DFT results

At the r2SCAN meta-GGA level, MoCr [Cmmm, No. 65] shows an electronic DOS in a window of about ±0.2 eV centered on the Fermi energy of 0.679 states/eV per atom and an average band velocity magnitude at EF of 6.077 10⁵ m/s. At the DFT-LDA level, a neutral H interstitial in C [Fd-3m] (54-atom cell) (remark: doubtful: the moment doesn't fit the electron count, so bands are partly filled on this k-mesh) shows a total spin moment per cell of 0.781 μ_B and a highest spin moment of any atom of 0.333 μ_B. At the optB86b-vdW level, the (110) surface of HfZr3Au2 [P4mm] (9.2 Å film) shows an E_vac − EF of 4.02 eV. At the PET-MAD-S 1.6+D3(BJ) (machine-learned potential) level, a neutral H interstitial in InGa2Al3Sb6 [Cm] (36-atom cell, from the pure elements) shows a formation energy of 1.12 eV. According to EAM (force field), Ni5PdFe2 [I4/mmm] has an aggregate shear-wave velocity VS of 2.604 km/s and an elastic Debye temperature θD of 382.3 K. According to r2SCAN meta-GGA, BaZnTiSe4 [P4/nbm, No. 125] has a conduction-band effective mass of 1.23 mₑ. At the HISS level, HgZn2S3(110) surface [P2_1, No. 4] (7.6 Å slab) shows a theoretical energy gap of 3.27 eV. At the MS-B86bl level, Al substituting for Pt in RhPtSi [F-43m] (1 in 8) (remark: doubtful: it includes the strain energy of another functional's geometry) shows a ΔE_sub of 0.75 eV. According to rev-vdW-DF2, Mo substituting for Ta (12-fold site) in Ta3B4 [Immm] (1 in 15) (remark: doubtful: it includes the strain energy of another functional's geometry) has a ΔE_sub of 1.26 eV. According to r2SCAN+SOC, a Hg_Cu center in MgCu2GeTe4 [I-42m, No. 121] (1/10 substitution) (remark: doubtful: it includes the strain energy of another functional's geometry) has a ΔE_sub of 0.38 eV. At the r2SCAN meta-GGA level, a Hf_Pt center in PtIn2 [Fm-3m, No. 225] (1/8 substitution) shows a ΔE_sub of 3.40 eV. According to MACE-MPA-0 (machine-learned potential), Pt4Cu [I4/m, No. 87] has an atomic volume of 15.0 Å^3/atom.